Q: What does LDA give for the (110) surface of CdO (F-43m) (3.5 Å film)?
A: The mean nearest-neighbour distance is 2.065 Å, the extent of the slab's atomic coordinates along the surface normal is 1.887 Å and the min. internuclear distance is 2.065 Å.

Q: What does PBE give for the In$_2$NP(11$\bar{2}$0) surface (P3m1, no. 156) (thickness t = 7.8 Å)?
A: The mean nearest-neighbour distance is 2.231 Å, the extent of the slab's atomic coordinates along the surface normal is 6.953 Å and the min. internuclear distance is 2.086 Å.

Task: estimate the PBEsol result for the Al$_2$O$_3$(11$\bar{2}$0) surface (R3m, no. 160) (thickness t = 9.1 Å).
Answer: mean nearest-neighbour distance 1.802 Å, extent of the slab's atomic coordinates along the surface normal 8.666 Å and min. internuclear distance 1.706 Å

Q: What does PBEsol give for the rutile-type SiO$_2$(101) surface (thickness t = 6.8 Å)?
A: The mean nearest-neighbour distance is 1.665 Å, the extent of the slab's atomic coordinates along the surface normal is 6.284 Å and the min. internuclear distance is 1.627 Å.

Task: estimate the PBE result for the ordered Ga$_{0.5}$Al$_{0.5}$P(11$\bar{2}$0) surface (R3m, no. 160) (thickness t = 11.7 Å).
Answer: mean nearest-neighbour distance 2.360 Å, extent of the slab's atomic coordinates along the surface normal 10.13 Å and min. internuclear distance 2.338 Å

Task: estimate the PBEsol result for the Li$_2$VMoO$_4$(010) surface (C2/m, no. 12) (thickness t = 4.1 Å).
Answer: mean nearest-neighbour distance 1.938 Å, extent of the slab's atomic coordinates along the surface normal 2.860 Å and min. internuclear distance 1.893 Å

Q: What does PBE give for the ordered W$_{0.5}$Mo$_{0.5}$Si$_2$(110) surface (P4/mmm, no. 123) (thickness t = 4.6 Å)?
A: The mean nearest-neighbour distance is 2.538 Å, the extent of the slab's atomic coordinates along the surface normal is 2.641 Å and the min. internuclear distance is 2.518 Å.

Q: What does PBEsol give for the (110) surface of MnFe (P4/mmm) (5.1 Å film) (remark: doubtful)?
A: The mean nearest-neighbour distance is 2.393 Å, the extent of the slab's atomic coordinates along the surface normal is 3.387 Å and the min. internuclear distance is 2.382 Å.

Q: What does r2SCAN give for the SrCaPCl(110) surface (P4/mmm, no. 123) (thickness t = 9.1 Å)?
A: The mean nearest-neighbour distance is 2.879 Å, the extent of the slab's atomic coordinates along the surface normal is 6.314 Å and the min. internuclear distance is 2.878 Å.

Q: What does PBE give for a slab cut parallel to the (010) plane of Ga (around 12 angstroms thick, outermost gallium swapped out for mercury)?
A: The mean nearest-neighbour distance is 2.794 Å, the thickness between the outermost atoms is 10.87 Å and the distance from a substituted site to the nearest host atom in the film is 3.084 Å.

Task: estimate the PBE result for the Sc$_2$VN$_3$(10$\bar{1}$0) surface (P$\bar{3}$m1, no. 164) (thickness t = 8.0 Å).
Answer: mean nearest-neighbour distance 2.043 Å, extent of the slab's atomic coordinates along the surface normal 6.851 Å and min. internuclear distance 1.856 Å

Q: What does PBE give for the CoCu$_2$(111) surface (Fm$\bar{3}$m, no. 225) (thickness t = 9.6 Å) (remark: doubtful: the cells may differ in a second way, such as a distortion that only some of them made, so their differences needn't come from the stated change)?
A: The mean nearest-neighbour distance is 2.379 Å, the extent of the slab's atomic coordinates along the surface normal is 6.518 Å and the min. internuclear distance is 2.360 Å.

Task: estimate the PBEsol result for the (100) surface of RuCoGeSi (P21) (4.6 Å film).
Answer: mean nearest-neighbour distance 2.368 Å, extent of the slab's atomic coordinates along the surface normal 3.102 Å and min. internuclear distance 2.366 Å

Task: estimate the PBEsol result for a (0001) film of Pt2Ni (about 13 Å thick ({111} on the underlying cubic axes), with Ir for the outermost Pt).
Answer: mean nearest-neighbour distance 2.540 Å, thickness between the outermost atoms 10.45 Å and distance from a substituted site to the nearest host atom in the film 2.511 Å

Q: What does PBEsol give for the BaSrBi(100) surface (I4/mmm, no. 139) (thickness t = 10.2 Å)?
A: The mean nearest-neighbour distance is 3.424 Å, the extent of the slab's atomic coordinates along the surface normal is 9.409 Å and the min. internuclear distance is 3.222 Å.

Task: estimate the r²SCAN+rVV10 result for a two-dimensional crystal of ordered SnS$_{0.5}$Se$_{0.5}$ (Amm2, no. 38) (2L).
Answer: mean nearest-neighbour distance 2.625 Å, thickness between the outermost atoms 8.705 Å and mean layer spacing 5.827 Å

Q: What does PBEsol give for the NaInTe$_2$(101) surface (I4/mcm, no. 140) (thickness t = 5.4 Å)?
A: The mean nearest-neighbour distance is 2.892 Å, the extent of the slab's atomic coordinates along the surface normal is 4.485 Å and the min. internuclear distance is 2.786 Å.

Q: What does PBEsol give for the (11-20) surface of SrAl2Si2 (P-3m1) (6.3 Å film)?
A: The mean nearest-neighbour distance is 2.606 Å, the extent of the slab's atomic coordinates along the surface normal is 4.493 Å and the min. internuclear distance is 2.450 Å.

Q: What does PBEsol give for the (010) surface of HfNiGeSi (P21/m) (3.7 Å film)?
A: The mean nearest-neighbour distance is 2.382 Å, the extent of the slab's atomic coordinates along the surface normal is 2.058 Å and the min. internuclear distance is 2.255 Å.

Task: estimate the PBEsol result for the TiPtSi$_2$(010) surface (P2$_1$/m, no. 11) (thickness t = 3.7 Å).
Answer: mean nearest-neighbour distance 2.383 Å, extent of the slab's atomic coordinates along the surface normal 1.799 Å and min. internuclear distance 2.338 Å

Q: What does PBEsol give for the ordered Cd$_{0.5}$Hg$_{0.5}$BeS$_2$(11$\bar{2}$0) surface (P3m1, no. 156) (thickness t = 3.7 Å)?
A: The mean nearest-neighbour distance is 2.170 Å, the extent of the slab's atomic coordinates along the surface normal is 2.689 Å and the min. internuclear distance is 2.001 Å.

Q: What does PBEsol give for the (10-10) surface of TaCu (R-3m) (4.8 Å film)?
A: The mean nearest-neighbour distance is 2.568 Å, the extent of the slab's atomic coordinates along the surface normal is 3.954 Å and the min. internuclear distance is 2.513 Å.

Q: What does r2SCAN give for the rock-salt PbSe(001) surface (thickness t = 6.2 Å)?
A: The mean nearest-neighbour distance is 2.792 Å, the extent of the slab's atomic coordinates along the surface normal is 2.827 Å and the min. internuclear distance is 2.792 Å.

Q: What does rev-vdW-DF2 give for a sheet of MoVTe4 (Pmma) (2 layers)?
A: The mean nearest-neighbour distance is 2.688 Å, the thickness between the outermost atoms is 10.54 Å and the mean layer spacing is 6.867 Å.

Q: What does PBEsol give for the (11-20) surface of 2H-LiNbS2 (P63/mmc) (5.0 Å film)?
A: The mean nearest-neighbour distance is 2.409 Å, the extent of the slab's atomic coordinates along the surface normal is 3.647 Å and the min. internuclear distance is 2.335 Å.

Q: What does PBE give for the TaNbN(100) surface (P4/nmm, no. 129) (thickness t = 6.3 Å)?
A: The mean nearest-neighbour distance is 2.116 Å, the extent of the slab's atomic coordinates along the surface normal is 4.886 Å and the min. internuclear distance is 2.033 Å.

Q: What does PBE give for the rock-salt YS(001) surface (Fm$\bar{3}$m, no. 225) (thickness t = 11.1 Å)?
A: The mean nearest-neighbour distance is 2.734 Å, the extent of the slab's atomic coordinates along the surface normal is 8.740 Å and the min. internuclear distance is 2.685 Å.

Q: What does PBE+D3(BJ) give for a sheet of NbSeTe (P63mc) (1 layer)?
A: The mean nearest-neighbour distance is 2.660 Å, the thickness between the outermost atoms is 3.517 Å and the lattice parameter along the a axis is 3.533 Å.

Task: estimate the PBEsol result for the MnP-type PdSi(100) surface (Pnma, no. 62) (thickness t = 11.1 Å).
Answer: mean nearest-neighbour distance 2.407 Å, extent of the slab's atomic coordinates along the surface normal 10.01 Å and min. internuclear distance 2.361 Å

Q: What does PBE+D3(BJ) give for a two-dimensional crystal of WMo$_2$S$_3$Se$_3$ (Cm, no. 8) (1L)?
A: The mean nearest-neighbour distance is 2.447 Å, the thickness between the outermost atoms is 3.256 Å, the lattice parameter along the a axis is 3.217 Å and the b-axis lattice constant is 16.72 Å.

Task: estimate the PBEsol result for the PtNiSi$_2$(100) surface (Pmn2$_1$, no. 31) (thickness t = 5.2 Å).
Answer: mean nearest-neighbour distance 2.289 Å, extent of the slab's atomic coordinates along the surface normal 3.398 Å and min. internuclear distance 2.231 Å

Q: What does PBEsol give for the (100) surface of CoAg2Cu (Ama2) (4.3 Å film)?
A: The mean nearest-neighbour distance is 2.491 Å, the extent of the slab's atomic coordinates along the surface normal is 2.396 Å and the min. internuclear distance is 2.161 Å.